KSrSmBr₆ (space group P-31c) by r2SCAN+rVV10 -> EFG Vzz (K) 0.35 ×10²¹ V/m², asymmetry parameter η of the K EFG tensor 0.00, magnitude of the K quadrupole coupling constant 0.512 MHz, highest K NQR frequency 0.256 MHz, EFG Vzz (Sr) 1.40 ×10²¹ V/m², asymmetry parameter η of the Sr EFG tensor 0.00
Ba₂In₄Ga₃Ge (space group P-4m2) by DFT-r2SCAN -> mean atomic volume 26.5 Å^3/atom
Er₁₂Re₅C₁₅ (space group P-62m) by DFT-r2SCAN -> total ms (with SOC, excl. 4f) 0.60 μB per formula unit
CaBiRhO6 (space group P-31c) by DFT-r2SCAN -> Néel point 204 K, T_ord (mean field) 406 K, Curie-Weiss temperature θCW 401 K, magnon bandwidth W 168 meV
Ba₂AsN₂ (space group C2/m) by r2SCAN+rVV10 shifted to the HSE06 gap -> principal index of refraction at λ = 589 nm with vibration direction 5° from c 2.05, refractive index at 589 nm nearly normal to the bc plane 3.41, index of refraction along b at a wavelength of 589 nm 3.50
Li₄MnAlO₆ (space group C2) by DFT-HSE06 -> size of the largest magnetic moment inside any manganese atomic sphere 2.57 Bohr magnetons, size of the largest magnetic moment inside any oxygen atomic sphere 0.29 Bohr magnetons
Dy5C2Br9 (space group P21/c) by DFT-HSE06 (remark: 4f levels left out) -> calculated band gap Eg 1.33 eV
Ag₅Ge (space group Cmmm) by DFT-r2SCAN -> EFG Vzz (Ge) 1.42 ×10²¹ V/m², asymmetry parameter η of the Ge EFG tensor 0.33, magnitude of the Ge quadrupole coupling constant 6.72 MHz, highest Ge NQR frequency 1.11 MHz
Nb₃VMo (space group C2/m) by DFT-r2SCAN -> mean atomic volume 16.8 Å^3/atom
DyIrSi3 (space group I4mm) by DFT-r2SCAN -> N(EF) with SOC 0.24 per eV per atom
RuRh₂Ga₃ (space group P-3m1) by DFT-r2SCAN -> first-neighbor distance r(Ru–Ga) 2.56 Å, first-neighbor distance r(Rh–Ga) 2.58 Å
LaCu₂Ge₂ (space group I4/mmm) by DFT-r2SCAN -> ε″ (interband, 3 eV) 14, ε″ (interband, 5 eV) 10
ZnInON (space group Pmc2₁) by DFT-r2SCAN -> EFG Vzz (N) 1.26 ×10²¹ V/m², asymmetry parameter η of the N EFG tensor 0.97, magnitude of the N quadrupole coupling constant 0.622 MHz, highest N NQR frequency 0.618 MHz
Ca2GaAl (space group Cmcm) by DFT-r2SCAN -> formation energy per atom -0.41 eV atom⁻¹
YZn3Sb3 (space group P63/mmc) by r2SCAN+rVV10 -> average Bader volume of Y 17.1 Å³, average Bader volume of Zn 18.1 Å³, average Bader volume of Sb 36.5 Å³
Ba₂GeTe₂F₂ (space group P-4m2) by r2SCAN+rVV10 -> me* (DOS) 0.40 m₀, effective density of states in the conduction band at 300 K 6.4e+18 cm^-3, energy difference between the first and second conduction bands 1.73 eV, hole effective mass 0.78 m₀, hole DOS effective mass 2.6 m₀, hole effective density of states (Nv) at 300 K 1.1e+20 cm^-3
Sc₂Ru₅AlB₂ (space group P4/mbm) by DFT-r2SCAN -> mean atomic volume 13.1 Å^3/atom
Ni₉Zn₂Ge (space group P4/mmm) by DFT-r2SCAN -> formation energy per atom -0.15 eV atom⁻¹
Sr₈Ca₂Ag (space group Immm) by DFT-r2SCAN -> Ca magnetic moment 0.05 Bohr magnetons, Ag magnetic moment 0.03 Bohr magnetons
Y4GePSe2 (space group P2/m) by DFT-r2SCAN -> mean energy of the filled phosphorus 3p states measured from the Fermi level -3.25 eV, number of electrons in occupied 4p states per Se atom 4.7, mean energy of the filled selenium 4p states measured from the Fermi level -4.60 eV
Bi12O16(AsO4) (space group I23) by DFT-r2SCAN -> mean atomic volume 16.4 Å^3/atom
MnNbO₃F (space group P2₁/m) by r2SCAN+U -> calculated band gap Eg 2.76 eV
Na₂AlCrO₄ (space group P2/m) by r2SCAN+U shifted to the HSE06 gap -> refractive index n for 589 nm light polarised normal to (001) 1.75, index of refraction along b at a wavelength of 589 nm 1.85, n (E ∥ a, λ = 589 nm) 1.86
Ru₃Rh₁₃ (space group Amm2) by DFT-r2SCAN -> number of electrons in occupied 4d states per Ru atom 7.1, mean energy of the filled ruthenium 4d states measured from the Fermi level -3.10 eV, number of electrons in occupied 4d states per Rh atom 8.1, mean energy of the filled rhodium 4d states measured from the Fermi level -3.19 eV